Crystal, System, Method, Remark, "Majority-channel V d-level centroid in the conduction band, E − E_VBM [eV]", Bottom edge of the V d level (majority spin) in the CB relative to the VBM [eV], "Upper edge of the majority-spin V d band in the conduction band, above the VBM [eV]", Filling of the majority-spin V d level in the conduction band [%], PDOS weight on V of the majority-spin V-d conduction-band level [%]
SiGe (F-43m) with V on 3.12% of the Si sites (7.3×10²⁰ cm⁻³), "ordered alloy, periodic array of neutral dopants, at the undoped r2SCAN lattice, no spin-orbit coupling", r2SCAN meta-GGA, not checked against measurements, 1.27, 0.93, 1.64, 0.0, 48